Computed values

At the PBEsol on HSE06 geometries level, K on Ga's site in beta-Ga2O3 (C2/m) (charge +2, spin 2, on the Ga site with 4 O at a mean 1.84 Å, about C1 symmetry, nucleus: K with 5 O at 2.23 to 3.12 Å, part of the defect, 2.23 Å from the atom with the most spin) (remark: a lower, rearranged state exists; the ground state is unsure) shows an eQV_zz/h for the potassium-39 nucleus of 2.58 MHz and a site spin magnetisation (Voronoi-cell integration) of 0.076 electrons.
According to r2SCAN on HSE06 geometries, the complex formed by a K interstitial defect and Mg on the Si site in alpha-quartz silica (charge 0, spin 1/2, about C1 symmetry, nucleus: K with 9 O at 2.43 to 3.07 Å and 1 Mg at 2.78 Å, part of the defect, 4.28 Å from the atom with the most spin) (remark: HSE06, which gave the structure, may spread the hole too far) has an eQV_zz/h for the potassium-39 nucleus of -3.13 MHz and a site spin magnetisation (Voronoi-cell integration) of 0.006 electrons.